## InCu₄Au in F-43m
DFT (PBEsol) results
free-carrier plasma energy averaged over all directions: 6.931 eV
mean ρ_0 × λ over crystal directions: 9.204 10⁻¹⁶ Ω m²
Poisson's ratio from the Hill-averaged bulk and shear moduli: 0.361
aggregate compressional wave velocity V_P: 4.167 km/s
isotropic aggregate V_S: 1.941 km/s
Debye temperature from elastic wave velocities: 271.3 K

## TiNbV4 in F-43m
DFT (PBEsol) results
free-carrier plasma energy averaged over all directions: 3.751 eV
mean ρ_0 × λ over crystal directions: 6.610 10⁻¹⁶ Ω m²
Poisson's ratio from the Hill-averaged bulk and shear moduli: 0.445
aggregate compressional wave velocity V_P: 5.602 km/s
isotropic aggregate V_S: 1.759 km/s
Debye temperature from elastic wave velocities: 244.6 K

## RhRu₂ in C2/c, using the Ru₂Ni cell parameters
r2SCAN meta-GGA results
remark: doubtful
free-carrier plasma energy averaged over all directions: 6.816 eV

## Hf₃MgN in Pm-3m
DFT (PBEsol) results
free-carrier plasma energy averaged over all directions: 4.097 eV
mean ρ_0 × λ over crystal directions: 13.60 10⁻¹⁶ Ω m²
Poisson's ratio from the Hill-averaged bulk and shear moduli: 0.282
aggregate compressional wave velocity V_P: 4.726 km/s
isotropic aggregate V_S: 2.603 km/s
Debye temperature from elastic wave velocities: 333.8 K

## SnPdSc in P6₃mc
r2SCAN meta-GGA results
free-carrier plasma energy averaged over all directions: 4.316 eV
in-plane Drude plasma frequency: 3.963 eV
ħω_p,c: 4.947 eV
mean ρ_0 × λ over crystal directions: 12.93 10⁻¹⁶ Ω m²
ρ_0λ within the basal plane: 16.61 10⁻¹⁶ Ω m²
ρλ along the c-axis: 8.954 10⁻¹⁶ Ω m²

## Al₃W in P4/mmm
r2SCAN meta-GGA results
free-carrier plasma energy averaged over all directions: 6.979 eV
in-plane Drude plasma frequency: 7.526 eV
ħω_p,c: 5.733 eV
mean ρ_0 × λ over crystal directions: 9.306 10⁻¹⁶ Ω m²
ρ_0λ within the basal plane: 8.153 10⁻¹⁶ Ω m²
ρλ along the c-axis: 12.97 10⁻¹⁶ Ω m²

## LiIn₃ in Pm-3m
r2SCAN+D3(BJ)-ATM results
free-carrier plasma energy averaged over all directions: 8.954 eV
mean ρ_0 × λ over crystal directions: 8.859 10⁻¹⁶ Ω m²

## Ag₄PdSc in F-43m
DFT (PBEsol) results
free-carrier plasma energy averaged over all directions: 4.646 eV
mean ρ_0 × λ over crystal directions: 11.73 10⁻¹⁶ Ω m²
Poisson's ratio from the Hill-averaged bulk and shear moduli: 0.361
aggregate compressional wave velocity V_P: 4.283 km/s
isotropic aggregate V_S: 1.997 km/s
Debye temperature from elastic wave velocities: 257.7 K